Calculated properties

r2SCAN gives C1 Ga2 N1 Y6 (No. 123) (1 + 1 superlattice) a crystal density of 5.261 g/cm³, an avg. NN distance rNN of 2.587 Å, a unit-cell parameter a of 4.795 Å, a c-axis length of 9.592 Å, a mean bond length at the N site for 6-fold coordination of 2.394 Å and a mean bond length at the C site for 6-fold coordination of 2.402 Å.
HSE06 gives Be1 Cd1 Mg1 S1 Se2 (No. 31) (2 + 2 superlattice) a mh* (harmonic average over directions) of 0.476 m0.
MACE-MPA-0 (machine-learned potential) gives MoMnFeGa (F-43m) a longitudinal sound velocity vl (polycrystalline) of 5.876 km s⁻¹, a polycrystalline shear wave velocity of 3.014 km s⁻¹ and an elastic Debye temperature θD of 426.8 K.
SevenNet-l3i5 (machine-learned potential) predicts that As1 Co2 P1 Ti1 (No. 164) (2 + 2 superlattice) has an elastic stiffness c44 of 62.38 GPa, a ν (Hill average) of 0.386, a longitudinal sound velocity vl (polycrystalline) of 5.575 km s⁻¹, a polycrystalline shear wave velocity of 2.401 km s⁻¹ and an elastic Debye temperature θD of 335.2 K.